Task: estimate the r²SCAN ΔSCF on r²SCAN+rVV10 geometries result for an O atom (bonded to C and Si, and to Ru of the surface; one of 2 alike) of intact adsorbed Si(nPr)(OMe)3 on bare Ru(0001) surface (coverage = 0.63/nm2) (remark: its lab check passed, but had no case like this).
Answer: O 1s core-level binding energy (CLBE, Fermi-level reference, aligned to one measured peak) 532.95 eV

Task: estimate the HSE06 ΔSCF on r²SCAN+rVV10 geometries result for a surface O atom (bonded to 3 Zr, and to Hf of the adsorbate; 1.0 Å below the adsorbate-free surface's top heavy atom) beside intact adsorbed Hf(OMe)4 on hydroxylated monoclinic ZrO2(-111), with 4.5 bridging OH per nm² (coverage 0.75 per nm²) (remark: its lab check passed, but had no case like this; a bond of the surface opens).
Answer: binding energy E_b of the oxygen 1s level with respect to the vacuum level of the surface without adsorbates (calibrated to one measured line) 534.82 eV and O 1s core-level shift with respect to the substrate line 0.19 eV

Task: estimate the HSE06 ΔSCF on r²SCAN+rVV10 geometries result for a surface O atom (bonded to In, and to Cl of the adsorbate; 0.8 Å above the adsorbate-free surface's top heavy atom) beside reacted ClF3 (split into ClF2 (on In and O) and F (on In)) on bixbyite In2O3 exposing an adsorbate-free (111) plane (coverage = 0.56/nm2) (remark: its lab check passed, but had no case like this; other products may be lower; less sure, as electrons probably drifted into a level that the hole pulls down).
Answer: binding energy E_b of the oxygen 1s level with respect to the vacuum level of the surface without adsorbates (calibrated to one measured line) 538.32 eV and O 1s core-level shift with respect to the substrate line 3.42 eV

Q: What does PBEsol ΔSCF on r²SCAN+rVV10 geometries give for an O atom (bonded to C, and to Si and Ti of the surface) of intact adsorbed HCHO on bare C54-TiSi2(001) (coverage 0.64 per nm²) (remark: its lab check passed, but had no case like this; the thin slab distorts; the surface is metastable, as it has a lower form)?
A: The O 1s core-level binding energy (CLBE, Fermi-level reference, aligned to one measured peak) is 532.08 eV.